Q: What does r2SCAN give for Ni₅O₈ (nickel oxide) (#12) (remark: not the ground state)?
A: The largest local spin magnetic moment μ_spin is 1.571 μ_B.

Q: What does r2SCAN give for a (010) film of VHf3NbC5 (about 9 Å thick (on the ordered crystal's own axes), with Ti for the outermost Nb)?
A: The electronic density of states near the Fermi level (within about 0.2 eV) is 0.286 states/eV per atom.

Q: What does r2SCAN give for copper at the platinum position (Cu_Pt) (next to 4 Co and 8 Fe) in intermetallic Fe₄CoPt₃ (#12) (1 in 12) (remark: doubtful: the cells may differ in a second way, such as a distortion that only some of them made, so their differences needn't come from the stated change)?
A: The substitution energy is 0.75 eV.

Q: What does vdW-DF give for a neutral titanium-site vacancy (V_Ti) in intermetallic ScTiAl₆ (#123) (64-atom cell, from the pure elements) (remark: doubtful: it includes the strain energy of another functional's geometry)?
A: The ΔE_f is 0.92 eV.

Task: estimate the PBEsol result for a neutral Cl vacancy (site 1 of 2) in RbYIn2Cl6 (R3) (30-atom cell).
Answer: maximum host-atom displacement 1.580 Å

Task: estimate the PET-OMat-S (machine-learned potential) result for In₂AlP₃ (indium aluminum phosphide) (#36).
Answer: ΔE_f -0.34 eV atom⁻¹

Task: estimate the r2SCAN result for barium at the rubidium position (Ba_Rb) in RbTlS (rubidium thallium sulfide) (#160) (1 in 12).
Answer: net spin magnetization integrated over the cell 1 μ_B and largest local spin magnetic moment μ_spin 0.072 μ_B

Q: What does PBEsol give for Ca₄FeNi₂C₅ (calcium iron nickel carbide) (#12) (remark: not the ground state)?
A: The unit-cell parameter a is 10.98 Å, the lattice parameter b is 3.734 Å, the cell length c is 9.705 Å, the calculated density is 3.561 g/cc, the avg. NN distance r_NN is 1.881 Å and the β (conventional cell) is 112.7 degrees.